Calculated properties

Calculations on a surface O atom (bonded to 2 Hf, and to Hf of the adsorbate; 0.3 Å below the adsorbate-free surface's top heavy atom) beside intact adsorbed HfCl4 on hydroxylated monoclinic HfO2 (001) facet with 7.6 μ-OH groups per nm² (at a coverage of 0.95/nm²) with r2SCAN+rVV10 (remark: partly dissociated, with a bond stretched by over 18%) yield an O-Hf bond distance of 2.08 Å and an interatomic distance of the O-Hf bond (substrate to adsorbate) of 2.05 Å.